SiH2I adsorbed on the Si-terminated NbSi2(10-12) surface pre-covered by 16.3 F nm⁻², A = 1.53 nm² by rev-vdW-DF2 (remark: the surface itself rearranges; the layer rearranges into a higher form than its reference, and a lower one may exist; an adsorbed state may be short-lived; the layer has a lower arrangement that the search missed; may include a further rebuilding of the surface) => shortest bond from adsorbate Si to surface Si 2.38 Å, Si-H bond length within the adsorbate 1.49 Å, Si-I bond length within the adsorbate 2.44 Å
adsorbed SiH3SiHSiH3 on dmap-precovered (1.9 nm⁻²) Ni/Si-terminated NiSi(111), 1.54 nm² cell, dmap: 1-dimethylamino-2-propoxide by rev-vdW-DF2 (remark: the layer has a lower arrangement that the search missed) => shortest bond from adsorbate Si to surface Si 2.32 Å, shortest bond from adsorbate Si to surface Ni 2.53 Å, shortest bond from adsorbate H to surface Ni 1.72 Å, longest Si-H bond length within the adsorbate 1.61 Å, longest Si-Si bond length within the adsorbate 2.36 Å
SiH3SiHSiH3 adsorbed on the Si-terminated Mo3Si(110) surface pre-covered by 14.8 F nm⁻², A = 1.35 nm² by rev-vdW-DF2 (remark: the surface itself rearranges; the layer rearranges into a lower form than its reference; may include a further rebuilding of the surface) => shortest bond from adsorbate Si to surface Si 2.57 Å, shortest bond from adsorbate Si to surface Mo 2.74 Å, shortest bond from adsorbate H to surface Mo 1.94 Å, longest Si-H bond length within the adsorbate 1.57 Å, longest Si-Si bond length within the adsorbate 2.39 Å